At the RPBE level, Ni diffusion along the (11-24)[1-100] symmetric tilt grain boundary in hcp Ru (remark: the same calculation in r2SCAN missed its lab check) shows an energy barrier for migration along [1-100] of the pair formed by Ni on a Ru site and a Ru vacancy of 1.70 eV, an energy barrier for migration along [22-4-3] of the pair formed by Ni on a Ru site and a Ru vacancy of 1.52 eV, an E$_{m}$(Ni_i) along [1-100], interstitial or interstitialcy of 2.03 eV and an E$_{m}$(Ni_i) along [22-4-3], interstitial or interstitialcy of 1.73 eV.